First-principles data

tetragonal Rb2ScAlF4Cl4 (I4/mmm, tetragonal) by r²SCAN+rVV10 (remark: doubtful: it includes the strain energy of another functional's geometry) => energy of mixing from RbScF2Cl2 and RbAlF2Cl2 in the P4/mmm structure -14.47 meV/atom